Calculated properties

rhombohedral NiSnSb (R-3m) by MACE-MPA-0 (machine-learned potential) → E_f -0.11 eV/atom
(101)-oriented tetragonal Co5Si surface (P4/mmm), film thickness 7.4 Å by PBEsol → WF 4.56 eV
AgCu2Al (P4mm), neutral Al vacancy, 32-atom cell, from the pure elements by LDA (remark: doubtful: it includes the strain energy of another functional's geometry) → formation enthalpy 1.85 eV
Ca2GeS4 (P21) by evGW@r2SCAN → calculated largest energy gap near the Fermi level 4.613 eV, calculated electronic gap between occupied and empty levels 4.613 eV
rhombohedral K3Au3As2 (R-3m) by PBEsol+D3(BJ) (remark: doubtful: it includes the strain energy of another functional's geometry) → E_f -0.38 eV/atom
orthorhombic Ti3Se (Cmcm) by PBEsol → volume per atom 15.8 Å³/atom
orthorhombic Pt3Pd13 (Amm2), neutral platinum-on-palladium antisite defect (site 7 of 7), 32-site supercell by HISS → density of states N(E) averaged over approximately E_F ± 0.4 eV 1.131 states/eV per atom
tetragonal VGeO4 (I41md) by r2SCAN → Debye characteristic temperature from elastic data 792.7 K
MgHgSi2P4 (I-4) by r2SCAN → K_0 82 GPa
trigonal Sc2AgAuAl2 (P3) by optB88-vdW → density of states N(E) averaged over approximately E_F ± 0.4 eV 0.427 states/eV per atom
rhombohedral YSc2In2N5 (R3m) by PET-MAD-S 1.6 (machine-learned potential) → K_0 180 GPa
BiSbTe3 (R3m), sheet, 2 layers by HSE06 → calculated lowest direct bandgap 0.850 eV
HfSi4Ge2C7 (Cm) by r2SCAN → E_f -0.09 eV/atom
Ga2AlSb3 (Cc), P substituting for Sb (site 1 of 3), 16.7% P by HSE06 → calculated largest energy gap near the Fermi level 1.020 eV, calculated electronic gap between occupied and empty levels 1.020 eV
orthorhombic HfTi2Pt2NiAl3 (Amm2) by PBEsol → volume per atom 15.5 Å³/atom
LiZnCl3, neutral vacant chlorine site (4-fold site) in a sheet, 40-site supercell by r2SCAN (remark: doubtful) → E_vac − E_VBM 5.20 eV
(010)-oriented monoclinic Sr2PtZn surface (P21/m), film thickness 4.4 Å by r2SCAN+SOC → density of states N(E) averaged over approximately E_F ± 0.2 eV 0.222 states/eV per atom
trigonal LiLuSTe (P3m1), iodine on the tellurium site, site fraction 1/9 by r2SCAN (remark: doubtful: the moment doesn't fit the electron count, so bands are partly filled on this k-mesh) → total spin moment per cell 0.750 μB, maximum local spin moment 0.035 μB
trigonal Sn4S3SeTe4 (P3m1), neutral selenium-on-sulfur antisite defect (site 3 of 3), 36-atom cell, μ_i = μ_i(pure element) by PET-OMat-S (machine-learned potential) (remark: doubtful: it includes the strain energy of another functional's geometry) → formation enthalpy -0.09 eV
orthorhombic Nb6Mo5Ru (Immm) by MACE-MPA-0 (machine-learned potential) → E_f -0.18 eV/atom
6H-SiC (P63mc), Cd substituting for Si (site 3 of 3), 1 in 24 by r2SCAN+D3(BJ) (remark: doubtful: the moment doesn't fit the electron count, so bands are partly filled on this k-mesh) → total spin moment per cell 0.875 μB, maximum local spin moment 0.161 μB
rhombohedral In3Te (R-3m), neutral hydrogen interstitial, 28-site supercell by HISS → density of states N(E) averaged over approximately E_F ± 0.4 eV 0.334 states/eV per atom
Cd5S4Se (R-3m), neutral S vacancy (site 1 of 2), 30-atom cell, from the pure elements by r2SCAN → formation enthalpy 2.98 eV
tetragonal BaMg2AuZn (I4mm), neutral barium-on-magnesium antisite defect, 25-atom cell, μ_i = μ_i(pure element) by PBEsol → formation enthalpy 0.72 eV